Simulation summary

When WIrO4 (Pmmm) (+1% axial strain in the [100] direction) is calculated with r2SCAN, the density of states within about 0.4 eV of the Fermi energy is 0.474 states/eV per atom.
We ran PBE0@PBE on ordered Si0.75Ge0.25O2 (C2) (shear strain of +3.38% between the [010] and [001] directions) and found that its calculated smallest direct gap is 7.488 eV.